{"formula": "(Zn, Zr)-codoped w-AlN with Zn on 16.7% and Zr on 16.7% of cation sites", "case": "(0001) film under 0% biaxial strain, one quasirandom Al32Zn8Zr8N48 supercell, lowest of the unconstrained polarization-reversal paths found, 48 f.u. reversed", "xc": "HSE06 on r2SCAN+rVV10 geometries", "theoretical VBM–CBM gap (at the transition state) [eV]": 2.85}
{"formula": "In-Ga-Zn oxide (amorphous, 3:2:1 metal atomic ratio)", "case": "Ga atom (bonded to 4 O; to 5 O without the defect; 3.92 Å from the defect) at an O vacancy with one H 6.8 Å away (charge +1; as H on metal; the missing O was bonded to 2 In, 1 Ga and 1 Zn; the metals nearest to the vacant site are Zn at 1.9 Å, In at 1.9 Å, Ga at 2.3 Å, In at 2.5 Å and In at 3.4 Å)", "xc": "HSE06 on r2SCAN geometries", "remark": "such values missed their lab check; a learned potential made the glass; includes a lasting rearrangement of the glass", "C_Q(⁷¹Ga) [MHz]": -11.0}
{"formula": "bare GaAs(110) slab", "case": "etch step SOCl2(g) → Cl (on 1 Ga) + SOCl (on 1 As) (SOCl2 breaking its S-Cl bond), simulation cell of 1.35 nm²", "xc": "rev-vdW-DF2//r2SCAN+rVV10", "remark": "not checked against measurements; a lower path may exist", "E_a (from the adsorbed state) [eV]": 0.04, "transition-state energy relative to the separated reactants [eV]": -0.50, "reverse barrier [eV]": 1.09, "overall E_a (max. rise from any state to a later state) [eV]": 0.04}
{"formula": "silicon (Si)", "case": "sulfur–sulfur defect pair (S_Si–S_Si), charge +1, spin 1/2, about D3d symmetry, nucleus: Si with 4 Si at 2.35 to 2.36 Å, 4.51 Å from the atom with the most spin, mean of 6 alike", "xc": "PBEsol on HSE06 geometries", "remark": "probably depends on the cell's size; sensitive to the k-mesh", "spin-up minus spin-down electron count in the atom's Voronoi cell [electrons]": 0.002}
{"formula": "amorphous gallium zinc oxide with an atomic Ga:Zn ratio of 5:1", "case": "O atom (bonded to 3 Ga; 3.29 Å from the defect) at an O vacancy holding one H (charge +1; as H on metal; the missing O was bonded to 3 Ga; nearest metals Ga at 1.6 Å, Ga at 1.9 Å, Ga at 2.3 Å, Ga at 3.2 Å and Ga at 3.6 Å)", "xc": "HSE06 on r2SCAN geometries", "remark": "such values missed their lab check; a learned potential made the glass; includes a lasting rearrangement of the glass", "¹⁷O quadrupolar coupling constant C_Q [MHz]": 5.49}
{"formula": "zircon-type hafnium silicate", "case": "fluorine–aluminum defect pair (F_O–Al_Si), charge -1, spin 1/2, about Cs symmetry, nucleus: Si with 4 O at 1.60 to 1.63 Å, 3.64 Å from the atom with the most spin, mean of 2 alike", "xc": "DD-PBE0 on HSE06 geometries", "remark": "this charge is never the stable one", "spin-up minus spin-down electron count in the atom's Voronoi cell [electrons]": 0.008}
{"formula": "a-InGaZnO4 (low density, 5.53 g/cc)", "case": "O atom (of a hydroxyl; neighbours Ga at 1.95 Å (which has 4 O), Zn at 1.98 Å (4 O); H at 1.002 Å; 1.0 Å from the defect) at interstitial H (charge +1; as a hydroxyl; nearest metals Ga at 2.3 Å, Zn at 2.3 Å, Zn at 2.7 Å, Ga at 2.8 Å and In at 3.0 Å)", "xc": "r2SCAN ΔSCF", "remark": "a learned potential made the glass; without the cell's charged background, about 0.2 eV higher per unit of positive charge", "O 1s binding energy relative to the average for oxygen in the defect-free film [eV]": 1.26}
{"formula": "aluminum nitride (AlN)", "case": "vacancy–silicon defect pair (Vac_Al–Si_Al), total magnetic moment 2 μB for q = +2 and 3 μB for q = +1, metastable configuration at q = +2", "xc": "HISS + one-dimensional multiphonon theory with HSE06 coupling", "remark": "may be a broken-symmetry spin state; the spin is unsure; the pair isn't bound at some charges; the carrier changes its orbital on the way; such values missed their lab check badly, and real capture can be far faster", "hole capture cross-section σ_p at 300 K via direct multiphonon emission, defect charge q = +1 before capture [cm²]": 3.6e-18}
{"formula": "zero-bias junction of FE ZrO2(001) (Pca2_1) with Ti-terminated TiN(111) on both sides", "case": "8 cation planes thick, rock-salt TiN strained to fit the film, abrupt single-domain model, polarization counted from cubic fluorite, with 1/2 O added and 1/2 H added for each outermost cation at its top interface, polarized toward the top interface, planes counted from the interface that the polarization points away from", "xc": "r2SCAN+rVV10", "remark": "not checked against measurements", "layer-resolved density of states at E_F for cation layer 7 [per eV per cation]": 0.027, "layer-resolved density of states at E_F for cation layer 8 [per eV per cation]": 0.17}
{"formula": "amorphous In-Ga-Zn oxide (In:Ga:Zn = 2:3:1)", "case": "O atom (bonded to 2 In and 1 Ga; 2.83 Å from the defect) at an O vacancy with one H 3.9 Å away (charge -1; as H on metal; the missing O was bonded to 1 In, 2 Ga and 1 Zn; the metals nearest to the vacant site are Zn at 1.5 Å, Ga at 1.8 Å, Ga at 2.1 Å, Zn at 2.6 Å and In at 3.6 Å)", "xc": "LAK on r2SCAN geometries", "remark": "such values missed their lab check; a learned potential made the glass; metals trap two of the electrons, and in HSE06 such forms are almost never as stable as charge +1", "¹⁷O quadrupolar coupling constant C_Q [MHz]": 5.31}
{"formula": "Zr(C2H4)CpCl2 adsorbed on Al-terminated D023-ZrAl3(110)", "xc": "RPBE//rev-vdW-DF2", "remark": "the same calculation in rev-vdW-DF2 missed its lab check", "ΔE_f [Zr(s), CH4(g), HCl(g), H2(g) reference] [eV]": 4.49}
{"formula": "baddeleyite (zirconia)", "case": "silver incorporated on the zirconium sublattice (Ag_Zr), charge -2, spin 1/2, about C1 symmetry, nucleus: Zr with 7 O at 1.99 to 2.28 Å, 3.71 Å from the atom with the most spin", "xc": "DD-PBE0 on HSE06 geometries", "remark": "not checked against measurements", "⁹¹Zr quadrupole coupling constant C_Q [MHz]": -24.4}
{"formula": "monoclinic HfO2", "sg": "P21/c", "case": "Al on Hf's site next to Lu on Hf's site, charge -1, spin 1/2, about C1 symmetry, nucleus: O with 1 Al at 1.89 Å, 1 Hf at 2.14 Å and 1 Lu at 2.57 Å, with the most spin", "xc": "PBEsol on HSE06 geometries", "remark": "this charge is never the stable one", "isotropic hyperfine parameter a for ¹⁷O [MHz]": -35.6, "anisotropic part b of the ¹⁷O hyperfine interaction (A∥ = a_iso + 2b) [MHz]": -73.1, "¹⁷O NQCC [MHz]": -7.69, "spin-up minus spin-down electron count in the atom's Voronoi cell [electrons]": 0.481}
{"formula": "the gas-phase dissociative ionization e⁻ + Ru(vtms)(CO)4 → Ru(CO)4⁺ + SiMe3(vinyl) + 2 e⁻", "case": "vtms: vinyltrimethylsilane", "xc": "B2GP-PLYP-D3(BJ)//ωB97X-D3(BJ)", "remark": "not checked against measurements", "thermodynamic threshold (T = 0 K) [eV]": 9.17}
{"formula": "TiSi2", "sg": "Cmcm", "case": "dissolved In, rich limits set by the pure elements or spontaneous vacancies, ignoring other compounds", "xc": "RPBE on r2SCAN geometries", "remark": "not checked against measurements; a lower, disordered structure isn't counted; this route is in doubt", "Ti-rich equilibrium activation enthalpy of interstitial diffusion, with its most stable site as the zero of energy [eV]": 6.79, "Si-rich equilibrium activation enthalpy of interstitial diffusion, with its most stable site as the zero of energy [eV]": 6.10}
{"formula": "Al2O3 (amorphous, clean surface)", "case": "etch step *AlBr2 + HBr(g) → *AlBr2-Br + H (on 1 Br) (HBr splitting its H-Br bond; once the site has reacted with 2 HBr), site Al initially bonded to O (1.70 Å), O (1.78 Å), O (1.83 Å) and Br (2.29 Å), 1.11 nm² cell", "xc": "r2SCAN+rVV10", "remark": "one patch of a glass that a learned potential made; the path only exchanges a proton, and ends with the molecule whole; the reference surface relaxed to a lower form; the site starts with other ligands than the equation's; so low a frequency is only rough", "lower bound on the magnitude of the TS imaginary frequency [1/cm]": 17}
{"formula": "amorphous In-Ga-Zn oxide (In:Ga:Zn = 1:4:1)", "case": "Ga atom (neighbours O at 1.84, 1.94, 2.00 and 2.06 Å; H at 1.57 Å; nearest metal Ga at 2.92 Å; 1.57 Å from the defect) at an O vacancy with one H 2.3 Å away (charge 0; as H on metal; the missing O was bonded to 1 In and 2 Ga; the metals nearest to the vacant site are Ga at 1.7 Å, Ga at 2.0 Å, In at 2.2 Å, Zn at 3.1 Å and Ga at 3.2 Å)", "xc": "LAK on r2SCAN geometries", "remark": "not checked against measurements; a learned potential made the glass; the isotropic part lacks core polarization; this form is never the stable one in HSE06", "⁶⁹Ga Fermi-contact hyperfine constant [MHz]": -120, "smallest-magnitude principal value of the ⁶⁹Ga hyperfine tensor [MHz]": -102, "gallium-69 principal hyperfine parameter A of intermediate magnitude [MHz]": -128, "⁶⁹Ga hyperfine coupling A_zz (largest-magnitude principal value) [MHz]": -129}
{"formula": "non-crystalline SiOₓ of composition x = 1.75 (Si40O70 cell)", "case": "reaction Si-O + HBr → Si-Br + H-O of one molecule with one Si-O bond, representative scissile bond of 1.63 Å, attacked Si center 4-fold coordinated by O, departing O 2-fold by Si with a bond angle of 137°", "xc": "transition-state theory on r2SCAN+rVV10", "remark": "not checked against measurements; the glass is a bond-switching model; may be several orders of magnitude too high; rough, as the saddle's unstable mode wasn't resolved; no tunnelling or back reaction", "base-10 logarithm of the unimolecular rate constant in s⁻¹ for reaction of the pre-reactive complex at 25 °C": -17.2, "log10(r/s⁻¹) for the per-bond rate r at 25 °C and an equilibrium gas pressure of 1 bar": -22.6}
{"formula": "CH3CH(CH2)CH3 elimination from surface Al(CH3CH(CH2)CH3)3 leaving Al(CH3CH(CH2)CH3)2* and adsorbed CH3CH(CH2)CH3 on Al-terminated RuAl(100)", "xc": "RPBE//rev-vdW-DF2", "remark": "this method puts whole depositions too far uphill", "Δ_rE for separately adsorbed species [eV]": -0.19}
{"formula": "β-Si3N4(0001) with 6.0 NH2 and 6.0 NH per nm²", "case": "reaction N-H* + N-AlMe(OiPr)* → (N)2Al(OiPr)* + CH4 (later ligand exchange; following N-H* + AlMe2(OiPr) → N-AlMe(OiPr)* + CH4; the grafted Al is bonded to one N and two NH2 of the surface), 1.50 nm² cell", "xc": "HSE06-D3(BJ)//r2SCAN+rVV10", "remark": "not checked against measurements", "reaction energy to the separated products, at the best site found [eV]": -0.48}
{"formula": "wurtzite ZnO", "sg": "P63mc", "case": "Cu on Zn's site next to S on O's site, charge +2, spin 1/2, about C1 symmetry, nucleus: Zn with 4 O at 1.91 to 2.03 Å and 1 Cu at 2.59 Å, 2.59 Å from the atom with the most spin", "xc": "HSE", "remark": "the sign means little, as η is near 1", "⁶⁷Zn quadrupolar coupling constant C_Q [MHz]": 15.7, "quadrupolar asymmetry parameter η_Q": 0.98}
{"formula": "aqueous-phase [Ce(C3H2O4)2(H2O)4]−", "case": "square antiprismatic, doublet, ligand bound by 4 carboxyl O; ligand, in any protonation state: malonate", "xc": "ωB97M-V/SMD//B3LYP-D4 with no outer waters", "IAO net charge q(Ce) [e]": 1.39, "mean intrinsic atomic orbital charge per malonate ligand [e]": -1.46, "average IAO charge per water ligand [e]": 0.13, "maximum hydrogen IAO charge [e]": 0.426, "integrated spin density on Ce": 1.00}
{"formula": "amorphous gallium zinc oxide with an atomic Ga:Zn ratio of 1:1", "case": "H atom (of a hydroxyl; nearest O at 0.984 and 1.83 Å; its O has Ga at 1.85 Å (which has 4 O), Zn at 1.97 Å (4 O)) at interstitial H (charge +1; as a hydroxyl; nearest metals Ga at 2.4 Å, Zn at 2.5 Å, Ga at 2.6 Å, Zn at 3.1 Å and Zn at 3.1 Å)", "xc": "r²SCAN", "remark": "such values missed their lab check, which had only other elements; a learned potential made the glass; includes a lasting rearrangement of the glass", "²H quadrupole coupling C_Q (eQV_zz/h) [MHz]": 0.232, "η_Q": 0.08}
{"formula": "SrO-terminated tetragonal SrTiO3 (001), originally clean, after adsorbing 2.5 HCl per square nanometre", "case": "removal of one surface atom as H2O(g), surface area of 1.21 nm² per cell", "xc": "r2SCAN+rVV10", "remark": "not checked against measurements; an upper bound", "energy cost of removal at the easiest site found, with any ligands abstracted from the surface [eV]": 1.36}